Calculated properties

formula, space group, functional, remark, E_form [eV/atom]
PdPtFeV, No. 119, r2SCAN, doubtful, -0.35
GaB2NSb2, P3m1, PBEsol, -, 0.17
ordered Ca2N2Se0.5S0.5, No. 5, PBEsol+D3(BJ), -, -1.30
Bi2TiSc3P2, No. 156, r2SCAN, -, -1.13
HfAgPO5, No. 15, r2SCAN, -, -2.54
AlHg2CuTe4, No. 121, LDA, -, -0.23
Mg4GeSe2S3, No. 8, PET-OMAD-S (machine-learned potential), -, -1.16
ZnRuSr, No. 187, HSE06, -, 0.27
AgInI4, I-4, MACE-MPA-0 (machine-learned potential), -, -0.63
Li3Ca2, No. 164, PBEsol, -, 0.11
MgYCo4, F-43m, HSE06, -, -0.17
TaAg2In, P2/m, PBEsol, -, 0.23
InNi2Y2, No. 71, PET-OMat-S (machine-learned potential), -, -0.50
Al4CoSc3, No. 229, LDA, -, -0.28
PtCaN, No. 123, PET-MAD-S 1.6 (machine-learned potential), -, -0.79
InHf3N, No. 221, r2SCAN, -, -0.80
AlGa3NAs3, No. 25, vdW-DF3-opt1, doubtful: it includes the strain energy of another functional's geometry, -0.35
Ag2KPO3S, No. 8, SevenNet-l3i5 (machine-learned potential), -, -1.26
Sr2PdCuN, P4/mmm, PET-MAD-S 1.6 (machine-learned potential), -, -0.52
Sb3AlN3P, No. 156, r2SCAN, doubtful, 0.43
ordered InP0.5Sb0.5, No. 156, LDA, doubtful: it includes the strain energy of another functional's geometry, -0.09
YPdHgGe2, I-4m2, HSE06, -, -0.57
Pt4CdSc, No. 216, MACE-MPA-0 (machine-learned potential), -, -0.65
ZrHf2GeO8, No. 82, HSE06, -, -3.14